Calculated properties

SevenNet-l3i5 (machine-learned potential) predicts that Cu (space group Fm-3m, cubic) has an energy per atom referenced to the P63/mmc structure of 0.23 meV/atom.

PET-OMat-S (machine-learned potential) gives ZrN (space group P-6m2, hexagonal) an energy per atom referenced to the P63/mmc structure of 336.3 meV/atom.

revPBE+D3 predicts that Na2O (space group Pnma, orthorhombic) has an energy per atom referenced to the P63/mmc structure of -53.43 meV/atom.

PET-OMat-S (machine-learned potential) predicts that cubic Heusler Mn3Ge (space group Fm-3m) has an energy per atom referenced to the P63/mmc structure of -60.60 meV/atom.

PET-OMat-S (machine-learned potential) predicts that rock-salt HfN has an energy per atom referenced to the P63/mmc structure of -30.87 meV/atom.

rev-vdW-DF2 predicts that cubic BaTiO3 (space group Pm-3m, cubic) (remark: doubtful: it includes the strain energy of another functional's geometry) has an energy per atom referenced to the P63/mmc structure of -8.07 meV/atom.

PBE gives Na2S (space group Pnma) an energy per atom referenced to the P63/mmc structure of -64.57 meV/atom.

non-SCC DFTB+LJ (tight binding) gives BN (space group P63/mmc) (started as NiAs type) (remark: doubtful: it includes the strain energy of another functional's geometry) an energy per atom referenced to the P63/mmc structure of 3303 meV/atom.

rSCAN predicts that tetragonal FeTe (remark: doubtful: it includes the strain energy of another functional's geometry) has an energy per atom referenced to the P63/mmc structure of -166.0 meV/atom.

CHGNet 0.3.0 (machine-learned potential) gives rhombohedral graphite (C) (space group R-3m, rhombohedral) (initial space group R-3m, form 2) (remark: doubtful: it includes the strain energy of another functional's geometry) an energy per atom referenced to the P63/mmc structure of -1.35 meV/atom.

PET-OMAD-S (machine-learned potential) gives TiGe (space group F-43m, cubic) an energy per atom referenced to the P63/mmc structure of 598.8 meV/atom.

PBE+D3 gives CuSe (space group P6_3mc, hexagonal) (remark: doubtful: it includes the strain energy of another functional's geometry) an energy per atom referenced to the P63/mmc structure of 13.65 meV/atom.

PBE+D3 gives InTe (space group Fm-3m) (remark: doubtful) an energy per atom referenced to the P63/mmc structure of 8.43 meV/atom.

EAM (force field) gives Ag (space group R-3m, rhombohedral) an energy per atom referenced to the P63/mmc structure of 0.06 meV/atom.

LDA predicts that MnZn3 (space group R-3m, rhombohedral) (remark: not the ground state; doubtful) has an energy per atom referenced to the P63/mmc structure of 115.8 meV/atom.

SevenNet-l3i5 (machine-learned potential) gives Na2Te (space group Fm-3m) an energy per atom referenced to the P63/mmc structure of -67.98 meV/atom.